First-principles data

TlYSe₂ (P6₃/mmc, hexagonal)
functional: DFT (LDA)
density: 6.90 g/cm³
measured: TlYSe2 (monoclinic): density = 6.34 g/cm³ (X-ray)

Na2Mn2P3O9N (P213)
functional: r²SCAN+rVV10
density: 3.26 g/cm³
energy above competing phases: -3 meV/atom
cohesive energy: 5.20 eV/atom

Cu₃MoI₃Cl₃ (R3̄, rhombohedral)
functional: r²SCAN+rVV10
density: 4.62 g/cm³
energy above competing phases: 147 meV/atom
cohesive energy: 3.14 eV/atom

KCd4Bi3 (R-3m)
functional: DFT-r2SCAN
density: 6.98 g/cm³
cohesive energy: 1.66 eV/atom
states at Fermi level: 0.106 per eV per atom

GdPt3P (P4/nmm)
functional: DFT-r2SCAN
density: 14.55 g/cm³
energy above competing phases: -27 meV/atom
cohesive energy: 5.97 eV/atom
states at Fermi level: 0.41 per eV per atom

Mg2VMoO6 (R3)
functional: DFT-r2SCAN
density: 4.69 g/cm³
cohesive energy: 5.64 eV/atom
states at Fermi level: 0.32 per eV per atom

LuHfTaO₆ (P1̄, triclinic)
functional: DFT-r2SCAN
density: 9.82 g/cm³
energy above competing phases: 15 meV/atom
cohesive energy: 7.57 eV/atom

MgZrI₄ (P3m1, trigonal)
functional: DFT-r2SCAN
density: 5.05 g/cm³
energy above competing phases: 50 meV/atom
cohesive energy: 3.16 eV/atom

RbMgH₃ (P6₃/mmc, hexagonal)
functional: DFT-r2SCAN
density: 2.55 g/cm³
energy above competing phases: -9 meV/atom
cohesive energy: 2.23 eV/atom

TiOF₂ (P3₁21, trigonal)
functional: r²SCAN+U
density: 3.05 g/cm³
energy above competing phases: -51 meV/atom
measured: TiOF2 (cubic, Pm-3m): density = 3.09 g/cm³ (X-ray diffraction)

RbBe₂F₅ (P321, trigonal)
functional: DFT-r2SCAN
density: 2.86 g/cm³
energy above competing phases: -7 meV/atom
cohesive energy: 5.00 eV/atom

LiCuO₂ (Pmmn, orthorhombic)
functional: DFT-r2SCAN
density: 5.01 g/cm³
energy above competing phases: 52 meV/atom
cohesive energy: 4.02 eV/atom

IrSCl₃ (Cm, monoclinic)
functional: r²SCAN+rVV10
density: 4.70 g/cm³
energy above competing phases: 13 meV/atom
cohesive energy: 3.57 eV/atom

K₂NaRhF₆ (Fm3̄m, cubic)
functional: DFT-r2SCAN
density: 3.66 g/cm³
energy above competing phases: -43 meV/atom
cohesive energy: 4.00 eV/atom
measured: density = 3.57 g/cm³ (elpasolite, powder)

LiYSe₂ (R3̄m, rhombohedral)
functional: DFT-r2SCAN
density: 4.54 g/cm³
energy above competing phases: -48 meV/atom
cohesive energy: 4.65 eV/atom

LiMnAs (P4/nmm, tetragonal)
functional: DFT-PBE
density: 4.61 g/cm³
energy above competing phases: -62 meV/atom
cohesive energy: 3.33 eV/atom
measured: density = 4.02 g/cm³ (LiMnP type, measured density)

RbInSe2 (I-4m2)
functional: r²SCAN+rVV10
density: 4.89 g/cm³
energy above competing phases: 33 meV/atom
cohesive energy: 3.30 eV/atom

AgScTe₂ (P3̄m1, trigonal)
functional: r²SCAN+rVV10
density: 6.51 g/cm³
energy above competing phases: 4 meV/atom
cohesive energy: 4.03 eV/atom

Mg₄Mn₂TiO₈ (I4/mmm, tetragonal)
functional: r²SCAN+U
density: 4.00 g/cm³

MoIrSi (Pnma, orthorhombic)
functional: DFT-r2SCAN
density: 12.35 g/cm³
energy above competing phases: -35 meV/atom
cohesive energy: 6.37 eV/atom
states at Fermi level: 0.27 per eV per atom

Ho₄In₂O₉ (C2/m, monoclinic)
functional: DFT-r2SCAN
density: 8.75 g/cm³

LiGeN (P3m1, trigonal)
functional: vdW-DF-cx
density: 4.29 g/cm³

InNbTe₂ (P6̄m2, hexagonal)
functional: DFT-r2SCAN
density: 6.57 g/cm³
energy above competing phases: 113 meV/atom
cohesive energy: 3.73 eV/atom
states at Fermi level: 0.52 per eV per atom

MgGe₂F₆ (C2/c, monoclinic)
functional: DFT-r2SCAN
density: 2.69 g/cm³
cohesive energy: 4.38 eV/atom

La₂MnVO₆ (P2₁/c, monoclinic)
functional: DFT-r2SCAN
density: 6.46 g/cm³
energy above competing phases: 17 meV/atom
cohesive energy: 6.41 eV/atom

NaTl₂VSe₄ (I4̄2m, tetragonal)
functional: r²SCAN+rVV10
density: 6.07 g/cm³
energy above competing phases: 4 meV/atom
cohesive energy: 3.47 eV/atom

BiNiReO₆ (P1̄, triclinic)
functional: r²SCAN+U
density: 6.63 g/cm³

V₂O₅ (Cmcm, orthorhombic)
functional: r²SCAN+rVV10
density: 3.15 g/cm³
energy above competing phases: 75 meV/atom
cohesive energy: 5.87 eV/atom
measured: V2O5 (Pmmn): density = 3.357 g/cm³, cohesive energy = 5.6292 eV per atom (0 K)

Zr₄PtSi₄ (C2/m, monoclinic)
functional: DFT-r2SCAN
density: 7.19 g/cm³
energy above competing phases: 10 meV/atom
cohesive energy: 6.29 eV/atom
states at Fermi level: 0.53 per eV per atom

CaCeTa₂O₈ (P2, monoclinic), without spin polarization
functional: DFT-r2SCAN
density: 7.33 g/cm³
cohesive energy: 7.09 eV/atom

Cs₂MnBr₄ (Pnma, orthorhombic)
functional: r²SCAN+U+rVV10
density: 3.99 g/cm³
energy above competing phases: 23 meV/atom
measured: density = 3.81 g/cm³ (orthorhombic, flotation)

Re₃S₂I₃Br₂ (P1̄, triclinic)
functional: DFT-PBE
density: 5.16 g/cm³
energy above competing phases: -56 meV/atom
cohesive energy: 4.05 eV/atom